Calculated properties

* HF-induced scission of the Ge–O linkage of Ge(OH)₃-OH in the aqueous phase, with 3 extra explicit water molecules and 1 M etchant, via an associative route: DLPNO-CCSD(T)/CBS//B3LYP-D4 plus ωB97M-V/SMD solvation (remark: this method missed its lab check; the change with temperature is unreliable) log10 of the Eyring rate constant per bond (s⁻¹) at 80 °C and 1 M etchant 3.6
* the aqueous cleavage of the Ge-Si bond of Ge(OSiH3)2(SiH3)-SiH3 (a cluster model of SiGe under its native oxide) by water, 3 further explicit waters, in pure water, direct path with no adduct: ωB97M-V/C-PCM//B3LYP-D4 (remark: this method missed its lab check; the change with temperature is unreliable; ωB97M-V's barriers for Ge and SiGe are far above those from measured etch rates) log10 of the reaction rate per bond in 1/s from the Eyring equation for pure water at 80 °C -13.9, log10 of the reaction rate per bond in 1/s from the Eyring equation for pure water at 160 °C -10.6
* cleavage of the Si–C bond in Si(OH)₃-C(SiH₃)₃ (model cluster for SiC or SiCO) by aqueous HF₂⁻, with 3 extra explicit water molecules and 1 M etchant, via an associative route: r²SCAN-D4/SMD//B3LYP-D4 (remark: this method missed its lab check; the change with temperature is unreliable) log10 of the Eyring rate constant per bond (s⁻¹) at 80 °C and 1 M etchant 0.9
* aqueous-phase hydrolysis of the Si-N linkage by water in the Si(CH₃)₂(NH₂)-NHSiH₃ cluster representing SiCN, 3 additional explicit water molecules, pure water, direct pathway without an adduct: LC-ωPBE-D3(BJ)/SMD//B3LYP-D4 (remark: this method missed its lab check; the change with temperature is unreliable; a lower path may exist; ωB97M-V's Si-N barriers are far below those from measured etch rates) log10 of the reaction rate per bond in 1/s from the Eyring equation for pure water at 80 °C -5.8, log10 of the reaction rate per bond in 1/s from the Eyring equation for pure water at 160 °C -3.9